{"compound": "YAgGe2Se4", "space_group": "Fmm2", "method": "r2SCAN", "largest principal effective mass of holes [m_e]": 4.28, "VB1–VB2 splitting at the VBM [eV]": 0.33, "minimum energy spacing between the highest and second-highest valence bands near the band edge [eV]": 0.03, "depth of the highest opposite-spin valence state below the valence band maximum [eV]": 0.00}